Ag4AlGa (Pmc21) / DFT (PBEsol) / cell volume per atom 16.2 Å³ per atom
SrAuZnSi2 (I-4m2) / r2SCAN meta-GGA / cell volume per atom 19.3 Å³ per atom
BaPbCa2SbBiS (I4mm) / DFT (PBEsol) / cell volume per atom 32.9 Å³ per atom
SrPdP (P-6m2) / r2SCAN meta-GGA / cell volume per atom 22.0 Å³ per atom
Zn2HfGeO6 (R3) / r2SCAN meta-GGA / cell volume per atom 10.7 Å³ per atom
CsLaS2 (R-3m) / DFT (PBEsol) / cell volume per atom 31.5 Å³ per atom
CsRbAs3 (Fmmm) / r2SCAN+D4 / cell volume per atom 37.6 Å³ per atom
Hf4CN3 (P-3m1) / PET-MAD-S 1.6 (machine-learned potential) / cell volume per atom 11.8 Å³ per atom